First-principles data

At the DFT-HSE06 level, orthorhombic K2AgLiTeSe (I2_12_12_1, no. 24) (remark: without LO-TO splitting) shows a highest-frequency Γ mode without LO–TO splitting of 295 cm⁻¹.

At the DFT-r2SCAN level, BaSrNb2O6 (Fm-3m) (at 10 GPa) (remark: without LO-TO splitting) shows a highest-frequency Γ mode without LO–TO splitting of 790 cm⁻¹.

According to DFT-PBEsol, cubic Mn2CoGa (F-43m, no. 216) (+1.2% isotropic strain within the (001) plane) (remark: doubtful; without LO-TO splitting) has a highest-frequency Γ mode without LO–TO splitting of 285 cm⁻¹.

At the DFT-r2SCAN level, In2Ga3P3As2 (R3m) (+1.5% biaxial strain in the (11-20) plane) (remark: without LO-TO splitting) shows a highest-frequency Γ mode without LO–TO splitting of 356 cm⁻¹.

According to SevenNet-0 (machine-learned potential), rhombohedral BaCuZnIn (R3m, no. 160) (remark: without LO-TO splitting) has a highest-frequency Γ mode without LO–TO splitting of 148 cm⁻¹.

According to PBEsol+D3(BJ), Ga4TeS3 (P3m1) (remark: without LO-TO splitting) has a highest-frequency Γ mode without LO–TO splitting of 352 cm⁻¹.

At the DFT-HSE06 level, orthorhombic NbZr2C (Cmcm, no. 63) (+3% isotropic strain within the (010) plane) (remark: without LO-TO splitting) shows a highest-frequency Γ mode without LO–TO splitting of 478 cm⁻¹.

At the DFT-r2SCAN level, rhombohedral KNa2Au3SbAs (R3m, no. 160) (remark: without LO-TO splitting) shows a highest-frequency Γ mode without LO–TO splitting of 222 cm⁻¹.

At the HSE12s level, rhombohedral MoGeO2 (R-3m, no. 166) (-1% [11-20] uniaxial strain) (remark: without LO-TO splitting) shows a highest-frequency Γ mode without LO–TO splitting of 607 cm⁻¹.

According to DFT-r2SCAN, triclinic LiC2HO2 (P-1, no. 2) (remark: without LO-TO splitting) has a highest-frequency Γ mode without LO–TO splitting of 3180 cm⁻¹.

According to DFT-r2SCAN, C49 hafnium digermanide (+1% [001] uniaxial strain) (remark: without LO-TO splitting) has a highest-frequency Γ mode without LO–TO splitting of 233 cm⁻¹.

At the optPBE-vdW level, rhombohedral Sr4TeSe3 (R-3m, no. 166) (remark: without LO-TO splitting) shows a highest-frequency Γ mode without LO–TO splitting of 181 cm⁻¹.